Calculated properties

According to r²SCAN+rVV10, amorphous C:H (49 at.% H, mass density 1.626 g cm⁻³) (remark: a learned potential made the glass; this method failed its lab check; its conductivities tend to be low) has a Allen-Feldman thermal conductivity (600 K) of 1.10 W/(m K).
At the r²SCAN+rVV10 level, amorphous Ge–Te–Se (5 at.% Ge, 76 at.% Te and 19 at.% Se) (remark: a learned potential made the glass; this method failed its lab check; its conductivities tend to be low) shows a Allen-Feldman thermal conductivity (100 K) of 0.131 W/(m K), a Allen-Feldman thermal conductivity (150 K) of 0.135 W/(m K), a Allen-Feldman thermal conductivity (200 K) of 0.136 W/(m K), a Allen-Feldman thermal conductivity (250 K) of 0.137 W/(m K), a Allen-Feldman thermal conductivity (400 K) of 0.138 W/(m K) and a Allen-Feldman thermal conductivity (500 K) of 0.138 W/(m K).
At the r²SCAN+rVV10 level, amorphous Sb–Te (42 at.% Sb and 58 at.% Te) (remark: a learned potential made the glass; this method failed its lab check; its conductivities tend to be low) shows a Allen-Feldman thermal conductivity (600 K) of 0.165 W/(m K).
According to r²SCAN+rVV10, amorphous SiMgOx (Si:Mg = 94:6) (remark: a learned potential made the glass; this method failed its lab check; its conductivities tend to be low) has a Allen-Feldman thermal conductivity (600 K) of 1.10 W/(m K).
According to r²SCAN+rVV10, amorphous In-Ga-O (cation ratio In:Ga = 70:30) (remark: a learned potential made the glass; this method failed its lab check; its conductivities tend to be low) has a Allen-Feldman thermal conductivity (600 K) of 0.872 W/(m K).
At the r²SCAN+rVV10 level, amorphous HfSiZrOx (Hf:Si:Zr = 62:27:11) (remark: a learned potential made the glass; this method failed its lab check; its conductivities tend to be low) shows a Allen-Feldman thermal conductivity (600 K) of 0.838 W/(m K).
According to r²SCAN+rVV10, amorphous Sb5Se72Te23 (remark: a learned potential made the glass; this method failed its lab check; its conductivities tend to be low) has a Allen-Feldman thermal conductivity (100 K) of 0.130 W/(m K), a Allen-Feldman thermal conductivity (150 K) of 0.135 W/(m K), a Allen-Feldman thermal conductivity (200 K) of 0.137 W/(m K), a Allen-Feldman thermal conductivity (250 K) of 0.138 W/(m K), a Allen-Feldman thermal conductivity (400 K) of 0.139 W/(m K) and a Allen-Feldman thermal conductivity (500 K) of 0.139 W/(m K).
According to r²SCAN+rVV10, amorphous HfTiOx (Hf:Ti = 54:46) (remark: a learned potential made the glass; this method failed its lab check; its conductivities tend to be low) has a Allen-Feldman thermal conductivity (100 K) of 0.413 W/(m K), a Allen-Feldman thermal conductivity (150 K) of 0.594 W/(m K), a Allen-Feldman thermal conductivity (200 K) of 0.734 W/(m K), a Allen-Feldman thermal conductivity (250 K) of 0.837 W/(m K), a Allen-Feldman thermal conductivity (400 K) of 1.01 W/(m K) and a Allen-Feldman thermal conductivity (500 K) of 1.06 W/(m K).
At the r²SCAN+rVV10 level, amorphous Si–Se (42 at.% Si and 58 at.% Se) (remark: a learned potential made the glass; this method failed its lab check; its conductivities tend to be low) shows a Allen-Feldman thermal conductivity (600 K) of 0.181 W/(m K).
At the r²SCAN+rVV10 level, amorphous indium tin zinc oxide (In0.72Sn0.22Zn0.06O1.58) (remark: a learned potential made the glass; this method failed its lab check; its conductivities tend to be low) shows a Allen-Feldman thermal conductivity (600 K) of 0.879 W/(m K).
At the r²SCAN+rVV10 level, amorphous Ge20P10Se52Te18 (remark: a learned potential made the glass; this method failed its lab check; its conductivities tend to be low) shows a Allen-Feldman thermal conductivity (600 K) of 0.132 W/(m K).
According to r²SCAN+rVV10, amorphous Al0.71Hf0.29Ox (remark: a learned potential made the glass; this method failed its lab check; its conductivities tend to be low) has a Allen-Feldman thermal conductivity (100 K) of 0.401 W/(m K), a Allen-Feldman thermal conductivity (150 K) of 0.618 W/(m K), a Allen-Feldman thermal conductivity (200 K) of 0.794 W/(m K), a Allen-Feldman thermal conductivity (250 K) of 0.928 W/(m K), a Allen-Feldman thermal conductivity (400 K) of 1.16 W/(m K) and a Allen-Feldman thermal conductivity (500 K) of 1.24 W/(m K).
At the r²SCAN+rVV10 level, amorphous indium-gallium-zinc-oxygen (14.3 at.% In, 14.3 at.% Ga, 14.3 at.% Zn and 57.1 at.% O) (remark: a learned potential made the glass; this method failed its lab check; its conductivities tend to be low) shows a Allen-Feldman thermal conductivity (100 K) of 0.462 W/(m K), a Allen-Feldman thermal conductivity (150 K) of 0.595 W/(m K), a Allen-Feldman thermal conductivity (200 K) of 0.682 W/(m K), a Allen-Feldman thermal conductivity (250 K) of 0.742 W/(m K), a Allen-Feldman thermal conductivity (400 K) of 0.833 W/(m K) and a Allen-Feldman thermal conductivity (500 K) of 0.860 W/(m K).
According to r²SCAN+rVV10, amorphous Hf-Al-O-N (cation ratio Hf:Al = 60:40, N/(N+O) = 0.5) (remark: a learned potential made the glass; this method failed its lab check; its conductivities tend to be low) has a Allen-Feldman thermal conductivity (600 K) of 0.939 W/(m K).
According to r²SCAN+rVV10, amorphous Ti0.3Nb0.26Ta0.24Hf0.2Ox (remark: a learned potential made the glass; this method failed its lab check; its conductivities tend to be low) has a Allen-Feldman thermal conductivity (600 K) of 0.943 W/(m K).
According to r²SCAN+rVV10, amorphous Sb–Se (18 at.% Sb and 82 at.% Se) (remark: a learned potential made the glass; this method failed its lab check; its conductivities tend to be low) has a Allen-Feldman thermal conductivity (100 K) of 0.129 W/(m K), a Allen-Feldman thermal conductivity (150 K) of 0.135 W/(m K), a Allen-Feldman thermal conductivity (200 K) of 0.137 W/(m K), a Allen-Feldman thermal conductivity (250 K) of 0.138 W/(m K), a Allen-Feldman thermal conductivity (400 K) of 0.140 W/(m K) and a Allen-Feldman thermal conductivity (500 K) of 0.140 W/(m K).